hafnium silicate (HfSiO4) (I41/amd, no. 141), P-vacancy pair (P_Si–V_Hf), charge -1, atom: Hf with 7 O at 1.96 to 2.22 Å, 3.6 Å from the defect by r2SCAN meta-GGA -> QTAIM atomic charge of Hf in the ground state 2.71 e, change in Hf Bader charge relative to the perfect crystal -0.03 e
nickel (Ni) (Fm-3m, no. 225), A-type step on the (111) surface, vicinal model: unreconstructed (557), single-height steps, terrace width = 12.0 Å by r²SCAN+rVV10 on rescaled PBEsol geometries (remark: such dipoles came out smaller than the few measured ones) -> electric dipole moment of one repeat length of step (positive for work function change ΔΦ < 0) 0.135 D
fluorite calcium fluoride, La in an interstitial position (La_i), at the lowest point of the migration energy curve by DFT (PBEsol) (remark: not checked against measurements) -> relaxation volume in charge state +3 with the Fermi level at the valence band maximum 40.7 Å3, relaxation volume at charge +3, Fermi level at the bottom of the conduction band 73.2 Å3
clean Si(001)-2×1, strained by +1.5% in its plane, reaction C (second layer) + Si (top layer) → C (top layer) + Si (second layer) (direct exchange between the top two layers; the two bonded atoms swap places directly, with no adatom or vacancy to help), 2.44 nm² cell by rev-vdW-DF2//r²SCAN+rVV10 (remark: not checked against measurements; the reference surface relaxed to a lower form) -> reaction energy, E(products) − E(reactants) -0.44 eV